Computed values

According to DFT (PBEsol), SrAl2TiO6 [P4/mmm] (constrained to the SrAl2ZrO6 lattice) has a hole eff. mass (directional harmonic avg.) of 0.633 m_0.